Simulation summary

1. Al2SiO5 (Pnnm), neutral O vacancy (site 1 of 4), 32-atom cell: DFT-PBEsol theoretical widest DOS gap near the Fermi level EF 4.055 eV, theoretical HOMO-LUMO energy gap ΔEHL 4.055 eV [experimental value: undoped Al2SiO5 (andalusite, Pnnm): band gap 9.2 eV (300 K, normal-incidence specular reflectance)]